Simulation summary

[PET-OMat-S (machine-learned potential)] ordered GeS0.5Se0.5 [P4/mmm]: formation energy = -0.19 eV/atom